Calculated properties

Formula, Space group, Functional, Remark, ΔE_f [eV atom⁻¹]
Pb2CdSnSe4, #166, GGA-PBEsol, -, -0.50
ordered Hg0.8Zn0.2Se, #166, r2SCAN meta-GGA, -, -0.17
HgSnBi, #107, PBEsol+D3, doubtful: it relaxed to a cell whose proportions differ from the given one's by over 8%, 0.02
Cr2RuPt, #47, r2SCAN meta-GGA, -, 0.11